Density: theory against experiment

zinc-blende GaN (F-43m). Calculations give 6.029 g/cm³ with PBE+D3(BJ), 5.907 g/cm³ with PBE, 6.002 g/cm³ with rev-vdW-DF2, 6.117 g/cm³ with PBEsol, 6.16 g/cm³ with r²SCANh, 6.11 g/cm³ with HSE06, 6.11 g/cm³ with r2SCAN and 6.266 g/cm³ with LDA. In the lab it is 6.095 g/cm³ (zincblende), 6.02 g/cm³ (zinc blende, 300 K, X-ray density) and 6.08 g/cm³ (zincblende).

MnCl2 (R-3m). Calculations give 2.61 g/cm³ with PBE. Experiment gives 2.977 g/cm³ (scacchite, 298 K, specific gravity), 2.98 g/cm³ (given as specific gravity), 2.988 g/cm³ (scacchite, X-ray) and 3 g/cm³ (scacchite, X-ray cell).

Hg4SiS6 (Cc). Calculations give 6.5 g/cm³ with r²SCANh, 6.65 g/cm³ with r²SCAN+rVV10, 6.639 g/cm³ with PBEsol, 6.47 g/cm³ with r2SCAN and 6.41 g/cm³ with HSE06. Measurements give 6.67 g/cm³ (monoclinic).

stannite Cu2HgGeTe4. Calculations give 6.63 g/cm³ with r²SCANh, 6.71 g/cm³ with r²SCAN+rVV10, 6.591 g/cm³ with r2SCAN, 6.81 g/cm³ with HSEsol and 6.56 g/cm³ with HSE06. Measurements give 6.783 g/cm³ (stannite, 300 K, X-ray).

mikasaite (Fe2(SO4)3). Calculations give 3.08 g/cm³ with r²SCAN+rVV10, 3.02 g/cm³ with r2SCAN, 2.996 g/cm³ with PBEsol and 3.02 g/cm³ with r²SCAN+U. Measurements give 3.097 g/cm³ and 3.1 g/cm³ (rhombohedral, 298 K).

Ca2VO4Cl (Pbcm). Calculations give 3.09 g/cm³ with r2SCAN. Measurements give 3.07 g/cm³ (spodiosite type, orthorhombic, X-ray) and 3.06 g/cm³ (spodiosite type, orthorhombic, directly measured density).

Rb2CrO4 (Pnma). Calculations give 3.8 g/cm³ with r²SCAN+rVV10, 3.68 g/cm³ with r2SCAN and 3.68 g/cm³ with r²SCAN+U. Experiment gives 3.5 g/cm³ (orthorhombic), 3.52 g/cm³ and 3.518 g/cm³ (298 K).

K2MgMo2O8·2H2O (P-1). Calculations give 3.05 g/cm³ with r2SCAN and 3.13 g/cm³ with r²SCAN+rVV10. Experiment gives 3.037 g/cm³ (triclinic, X-ray density, X-ray powder diffraction).

corundum-type Ti2O3 (R-3c). Calculations give 4.76 g/cm³ with HSE06+D3, 4.683 g/cm³ with PBEsol, 4.67 g/cm³ with HSEsol, 4.53 g/cm³ with HSE06, 4.53 g/cm³ with PBE, 4.63 g/cm³ with r2SCAN, 4.59 g/cm³ with r²SCANh and 4.66 g/cm³ with r²SCAN+rVV10. Experiment gives 4.5868 g/cm³ (298 K).

hexagonal Mn2P. Calculations give 6.36 g/cm³ with r²SCAN+rVV10 and 6.27 g/cm³ with r2SCAN. Measurements give 6.32 g/cm³ (Fe2P type).

Na2Cu4S3 (C2/m). Calculations give 4.48 g/cm³ with r2SCAN, 4.36 g/cm³ with HSE06 and 4.33 g/cm³ with PBE. Experiment gives 4.45 g/cm³ (Ag4K2S3 type, single crystal, directly measured density).

Fe3S4 (Fd-3m). Calculations give 4.615 g/cm³ with PBE. In the lab it is 4.079 g/cm³ (greigite, X-ray), 4.049 g/cm³ (greigite), 4.08 g/cm³ (spinel, from unit cell) and 4.05 g/cm³ (greigite, given as specific gravity).